{"compound": "K2PbCd2Te4", "space_group": "No. 12", "system": "-2% uniaxial strain along [100]", "method": "DFT-r2SCAN", "computed band gap [eV]": 1.47}
{"compound": "WSn3S2Se6", "space_group": "No. 156", "method": "rev-vdW-DF2", "computed band gap [eV]": 0.00}